DFT results

rhombohedral zinc thioindate (R3m); r2SCAN+rVV10; mass density 4.42 g/cm3; decomposition energy ΔEd (compound minus competing phases) 79 meV atom⁻¹; cohesive energy per atom 3.51 eV per atom; vs expt.: density 4.38 g/cm³ ((III)a layered polytype)
Zn2KP2 (I4/mmm); r²SCAN; mass density 3.60 g/cm3; DOS(EF) 0.38 per eV per atom
Pt4Ni3Co (P4/mmm); r²SCAN; mass density 15.97 g/cm3; decomposition energy ΔEd (compound minus competing phases) 3 meV atom⁻¹; cohesive energy per atom 5.31 eV per atom; DOS(EF) 0.93 per eV per atom
hexagonal antiperovskite Cs3AuO (P63/mmc); GGA-PBE; mass density 4.97 g/cm3; decomposition energy ΔEd (compound minus competing phases) -37 meV atom⁻¹; cohesive energy per atom 2.42 eV per atom
Os2TaZr (Pm-3m); r²SCAN; mass density 16.25 g/cm3; decomposition energy ΔEd (compound minus competing phases) 73 meV atom⁻¹; cohesive energy per atom 7.91 eV per atom; DOS(EF) 0.87 per eV per atom
K2SnAs2S6 (P-3); GGA-PBE; mass density 3.03 g/cm3; decomposition energy ΔEd (compound minus competing phases) -14 meV atom⁻¹; cohesive energy per atom 3.27 eV per atom; vs expt.: K2SnAs2S6 (phase not stated): density 3.18 g/cm³ (calculated from X-ray cell)
Ba2K2OTe2 (I4/mmm); r2SCAN+rVV10; mass density 4.16 g/cm3; decomposition energy ΔEd (compound minus competing phases) 54 meV atom⁻¹; cohesive energy per atom 3.92 eV per atom
cubic Laves phase Ir2Yb; GGA-PBE; mass density 17.20 g/cm3; decomposition energy ΔEd (compound minus competing phases) -179 meV atom⁻¹; cohesive energy per atom 6.07 eV per atom; DOS(EF) 2.18 per eV per atom
AlMgSc (P-62m); GGA-PBE; mass density 2.51 g/cm3; decomposition energy ΔEd (compound minus competing phases) 75 meV atom⁻¹; cohesive energy per atom 3.24 eV per atom; DOS(EF) 0.25 per eV per atom
IrZnF6 (R-3); r²SCAN; mass density 6.20 g/cm3; decomposition energy ΔEd (compound minus competing phases) -54 meV atom⁻¹; cohesive energy per atom 3.75 eV per atom
Al2BiRbO6 (P312); r2SCAN+rVV10; mass density 4.71 g/cm3; cohesive energy per atom 5.04 eV per atom
FePO4 (C2); r2SCAN+U; mass density 2.16 g/cm3; decomposition energy ΔEd (compound minus competing phases) 41 meV atom⁻¹; vs expt.: FePO4 (α, P3121): density 3.05 g/cm³
MgNaSb (P4/nmm); r²SCAN; mass density 3.41 g/cm3; decomposition energy ΔEd (compound minus competing phases) -118 meV atom⁻¹; cohesive energy per atom 2.44 eV per atom
K2AgF6 (I4/mmm); r²SCAN; mass density 3.52 g/cm3; decomposition energy ΔEd (compound minus competing phases) -38 meV atom⁻¹; cohesive energy per atom 3.09 eV per atom
BeBa2P2 (Pmmn); r2SCAN+rVV10; mass density 4.27 g/cm3; decomposition energy ΔEd (compound minus competing phases) 46 meV atom⁻¹; cohesive energy per atom 4.12 eV per atom; DOS(EF) 0.04 per eV per atom
palladium difluoride (Cmmm); r²SCAN; mass density 4.98 g/cm3; cohesive energy per atom 3.27 eV per atom; vs expt.: PdF2 (phase not stated): cohesive energy 3.46 eV per atom (heats of formation); PdF2 (tetragonal, P42/mnm): density 5.8 g/cm³
CuRuTi2P2 (P-4m2); r2SCAN+rVV10; mass density 6.63 g/cm3; decomposition energy ΔEd (compound minus competing phases) 134 meV atom⁻¹; cohesive energy per atom 5.50 eV per atom; DOS(EF) 0.73 per eV per atom
strontium dihydroxide (P6_3mc); r2SCAN+rVV10; mass density 3.61 g/cm3; decomposition energy ΔEd (compound minus competing phases) 123 meV atom⁻¹; cohesive energy per atom 4.35 eV per atom
AuPb2I7 (I2_12_12_1); GGA-PBE; mass density 3.41 g/cm3; decomposition energy ΔEd (compound minus competing phases) 53 meV atom⁻¹; cohesive energy per atom 2.19 eV per atom
MnAsO4·H2O (C2/c); r2SCAN+U; mass density 3.66 g/cm3; decomposition energy ΔEd (compound minus competing phases) -27 meV atom⁻¹
Li4Ca3Si2N6 (C2/m); r²SCAN; mass density 2.86 g/cm3; decomposition energy ΔEd (compound minus competing phases) 8 meV atom⁻¹; cohesive energy per atom 4.53 eV per atom
Mn4MgTe5 (P6_3/mmc); r2SCAN+rVV10; mass density 5.97 g/cm3; cohesive energy per atom 3.45 eV per atom
RuNdSi2 (P2_1/m); GGA-PBE; mass density 6.71 g/cm3; decomposition energy ΔEd (compound minus competing phases) -18 meV atom⁻¹; DOS(EF) 0.44 per eV per atom
nickel ditelluride (R-3m); r²SCAN; mass density 7.09 g/cm3; decomposition energy ΔEd (compound minus competing phases) 14 meV atom⁻¹; cohesive energy per atom 3.28 eV per atom; DOS(EF) 0.52 per eV per atom; vs expt.: NiTe2 (hexagonal, P-3m1): density 7.575 g/cm³ (300 K)